Compound; Space group; Method; Result
NpV2PoO8; Imm2; DFT-r2SCAN; "Np magnetic moment 3.04 Bohr magnetons; Po magnetic moment 0.03 Bohr magnetons"
LaY3Ga2; Pmc21; DFT-r2SCAN; La magnetic moment 0.26 Bohr magnetons
BaCr₂LaO₈; C2; r2SCAN+U; Cr magnetic moment 0.42 Bohr magnetons
Br₂Gd₂Pt; R3̄m; r2SCAN+rVV10; Gd magnetic moment 7.16 Bohr magnetons